Computed values

crystal, symmetry, system, functional, remark, result
Al₂GeSe₄, "R3̄m, #166", -, HSE06+D3, -, volume per atom 23.7 Å^3/atom
Na2FeAlO4, I-4, -, r²SCAN+U, -, calculated energy gap 3.41 eV
Cu-Ag compound CuAg₅, "Cmmm, #65", -, DFT (r2SCAN), -, shear elastic modulus 30 GPa; elastic modulus 82 GPa
CdSi₁₂O₂₄, "Cm, #8", -, DFT (r2SCAN), -, volume per atom 16.6 Å^3/atom
YPd, P213, (100) surface, DFT (r2SCAN), -, surface formation energy 0.82 J/m^2
iron aluminum carbide (Fe₁₂Al₄C₃), "Im3̄m, #229", -, DFT (r2SCAN), -, calculated energy gap 0.00 eV
lanthanum silver aluminum oxide (LaAg₃Al₄O₁₂), "Im3̄, #204", -, DFT (r2SCAN), -, ρ_calc 6.35 g/cm3; ΔE vs. competing phases 25 meV atom⁻¹; cohesive energy per atom 5.24 eV/atom
AlSbSi₂As₈Te₆, "R3, #146", (0001) facet, r²SCAN+rVV10, -, surface formation energy 0.12 J/m^2
strontia, "P6₃/mmc, #194", (112̄16) facet, DFT (r2SCAN), "on (1 1 −2 16), C next to Sr, H to O and Sr", dissociative adsorption barrier of gas-phase CH₄ (r2SCAN) 0.33 eV; r2SCAN activation energy for dissociation of adsorbed CH₄ 0.53 eV; CH₄ dissociation TS energy (r2SCAN) 0.33 eV
Al3SbTe2Se, Cmc21, -, hybrid DFT (HSE06), -, calculated energy gap 2.24 eV
Al₃In₄LiAs₆Te₂, "P4̄, #81", -, hybrid DFT (HSE06), -, calculated energy gap 1.51 eV
CsCl-type RuSi, Pm-3m, -, r²SCAN+rVV10, -, surface energy weighted by Wulff facet area fractions 2.04 J/m^2; Wulff shape flatness 1; elongation of the Wulff polyhedron 1; Wadell sphericity of the Wulff polyhedron 0.93; ΔEf (5 nm particle) -0.463 eV/atom
HgAl2SiO6, C2, -, DFT (r2SCAN), -, E_f -2.60 eV/atom
AlBa₃O₃NH₂, "Pnma, #62", -, G0W0@r²SCAN, -, calculated G0W0 band gap 5.31 eV
LiTaNb2, Cmme, -, DFT (r2SCAN), -, volume per atom 18.3 Å^3/atom
GaBP₂, "I4̄2d, #122", -, r²SCAN+rVV10, -, net magnetic moment μ 0.00 μB/atom
titanium iridium nitride (Ti₄Ir₂N₃), "P3̄m1, #164", -, DFT (r2SCAN), -, net magnetic moment μ 0.00 μB/atom
chromium niobium molybdenum oxide (CrNb₂Mo₂O₁₄), "Cm, #8", -, r²SCAN+rVV10, -, volume per atom 12.9 Å^3/atom
BaAgIn4, Cmcm, -, DFT (r2SCAN), -, shear elastic modulus 22 GPa; elastic modulus 56 GPa
barium iridium telluride (BaIrTe₃), "Pnma, #62", (101) facet, DFT (r2SCAN), -, work function Φ 4.37 eV
half-Heusler ScAuSn, F-43m, (111) surface, DFT (r2SCAN), may be polar, surface formation energy 1.35 J/m^2
ThTeS, "Pnma, #62", -, DFT (r2SCAN), -, volume per atom 26.6 Å^3/atom
distrontium stannate, "Pbam, #55", -, r²SCAN+rVV10, -, ρ_calc 5.80 g/cm3; ΔE vs. competing phases 36 meV atom⁻¹; cohesive energy per atom 5.36 eV/atom
Be₈Ge₈BiP₁₅, "P1, #1", -, r²SCANh, -, volume per atom 18.0 Å^3/atom